{"formula": "hexagonal Ba1 Ga2 Ir1 (10-10) surface", "sg": "P63/mmc", "case": "thickness t = 11.1 Å", "xc": "SG4", "density of states within about 0.2 eV of the Fermi level [states/eV per atom]": 0.795}
{"formula": "tetragonal Fe1 Ni3 Pt4 (1 0 0) surface", "sg": "I4/mmm", "case": "thickness t = 9.5 Å", "xc": "HSE", "remark": "doubtful: it includes the strain energy of another functional's geometry", "surface energy [J/m²]": 1.99}
{"formula": "tetragonal Ba4 Mg5 Y1", "sg": "P4/mmm", "xc": "PET-OMat-S (machine-learned potential)", "shear modulus (Hill average) [GPa]": 12.17, "Young's modulus (Hill average) [GPa]": 29.76, "elastic constant C11 [GPa]": 24.70, "elastic constant C12 [GPa]": 13.96, "elastic constant C13 [GPa]": 13.62, "elastic constant C33 [GPa]": 29.62}
{"formula": "monoclinic Mg5 S6 Sr1", "sg": "C2/m", "xc": "SCAN+rVV10", "remark": "doubtful: it includes the strain energy of another functional's geometry", "formation energy [eV per atom]": -1.81}
{"formula": "trigonal C3 Ge1 Si3 Sn1", "sg": "P3m1", "case": "neutral carbon vacancy defect (VC) (site 2 of 6), calculated in a cell of 48 atoms", "xc": "r²SCAN", "mean outward shift of the defect site's first shell of neighbours [Å]": -0.212, "largest shift of a host atom [Å]": 1.037}
{"formula": "rhombohedral Hf2 Rh4 Sc1 Zn1 (10-10) surface", "sg": "R-3m", "case": "thickness t = 5.2 Å", "xc": "HSE12s", "remark": "doubtful", "density of states within about 0.2 eV of the Fermi level [states/eV per atom]": 0.473}
{"formula": "trigonal Se2 Te1 Zn3", "sg": "P3m1", "case": "neutral copper in an interstitial position (Cu_i), calculated in a cell of 24 atoms", "xc": "HSE", "remark": "doubtful", "net spin moment of the cell [μB]": 0.000, "largest spin moment on one atom [μB]": 0.000}
{"formula": "YTi2Ga2", "sg": "I4/mmm", "xc": "HISS", "density of states within about 0.2 eV of the Fermi level [states/eV per atom]": 0.426, "spin polarisation near the Fermi level [%]": -13.03, "largest spin moment on one atom [μB]": 1.319}